Simulation summary

- praseodymium copper silicide Pr3Cu4Si4 in Immm, no. 71, (114) slab: DFT-r2SCAN specific surface energy 1.24 J m⁻²
- Ti-Bi compound Ti3Bi2 in R-3m, no. 166, (0001) slab: DFT-r2SCAN specific surface energy 0.83 J m⁻²
- strontium scandium oxide SrSc2O4 in Cmcm, no. 63, (131) slab: DFT-r2SCAN specific surface energy 1.11 J m⁻²
- rhenium nitride Re2N in P63/mmc, no. 194, (0001) slab: DFT (LDA) specific surface energy 1.62 J m⁻²
- yttrium bismuth protactinium oxide Y12Bi3PaO28 in C2/m, no. 12, (100) slab: DFT-r2SCAN specific surface energy 1.07 J m⁻²
- Pm-Au compound PmAu5 in F-43m, no. 216, (211) slab: DFT-r2SCAN specific surface energy 1.00 J m⁻²
- ZrBeSi in P63/mmc, (11-24) surface: DFT-PBEsol specific surface energy 2.35 J m⁻²
- GaAlSbAs in R3m, (01-18) surface: r2SCAN+rVV10 specific surface energy 0.75 J m⁻²
- Mn4Fe3Ga2 in P-1, (001) surface: DFT-r2SCAN specific surface energy 1.83 J m⁻²
- gallium bismuth arsenide Ga2BiAs in I-42d, no. 122, (116) slab: r2SCAN+rVV10 specific surface energy 0.74 J m⁻²
- Ag-Al compound AgAl2 in I4/mcm, no. 140, (310) slab: DFT-r2SCAN specific surface energy 0.63 J m⁻²
- Y2O2Te(001) slab in I4/mmm, no. 139: DFT-r2SCAN specific surface energy 0.70 J m⁻²
- strontium copper arsenide SrCu2As2 in I4/mmm, no. 139, (001) slab: DFT-r2SCAN specific surface energy 0.63 J m⁻²
- Zr3Zn3N in Fd-3m, (211) surface: r2SCAN+rVV10 specific surface energy 2.14 J m⁻²
- CuHg2BS4(210) slab in Pmn21, no. 31: DFT-r2SCAN specific surface energy 0.18 J m⁻²
- BiMg2O2(PO4) in Cmcm, no. 63, (110) slab: DFT-r2SCAN specific surface energy 1.06 J m⁻²
- gallium tin bismuth telluride Ga4SnBi2Te in I-42m, no. 121, (211) slab: r2SCAN+rVV10 specific surface energy 0.61 J m⁻²
- La3SbI3(100) slab in I4132, no. 214: DFT-r2SCAN specific surface energy 0.34 J m⁻²
- scandium germanide ScGe2 in Cmcm, no. 63, (130) slab: r2SCAN+rVV10 specific surface energy 1.28 J m⁻²
- tantalum niobium oxide TaNb2O6 in P42/mnm, no. 136, (001) slab: DFT-r2SCAN specific surface energy 1.30 J m⁻²
- barium copper telluride BaCuTe2 in P4/nmm, no. 129, (111) slab: r2SCAN+rVV10 specific surface energy 0.43 J m⁻²
- barium strontium lanthanum oxide Ba7Sr8LaO16 in R-3m, no. 166, (10-11) slab: DFT-r2SCAN specific surface energy 0.63 J m⁻²
- Bi23AuTe24Se24(11-2) slab in Cm, no. 8: r2SCAN+rVV10 specific surface energy 0.38 J m⁻²
- SrB4O7 in Pmn21, (111) surface: DFT-r2SCAN specific surface energy 1.18 J m⁻²
- Mn-Fe-Sn compound MnFe2Sn3 in Cmmm, no. 65, (010) slab: DFT-r2SCAN specific surface energy 1.03 J m⁻²
- hafnium zirconium nitride HfZr2N in C2221, no. 20, (010) slab: DFT-r2SCAN specific surface energy 2.14 J m⁻²
- lanthanum osmium germanide LaOsGe3 in I4mm, no. 107, (001) slab: DFT-PBEsol specific surface energy 1.36 J m⁻²
- epsilon-VO(PO4) in Cc, no. 9, (11-1) slab: DFT-r2SCAN (remark: may be polar) specific surface energy 0.94 J m⁻²
- orthorhombic Cu3AsS4(120) slab: DFT-r2SCAN specific surface energy 0.28 J m⁻²
- Mn8Ni9Al18Sb in C2/m, (010) surface: DFT-r2SCAN specific surface energy 1.53 J m⁻²
- Sr-Pd-Bi compound SrPd2Bi2 in P21/m, no. 11, (100) slab: r2SCAN+rVV10 specific surface energy 0.76 J m⁻²
- Ho-Tl compound Ho5Tl4 in P63/mcm, no. 193, (30-34) slab: DFT-PBEsol specific surface energy 1.11 J m⁻²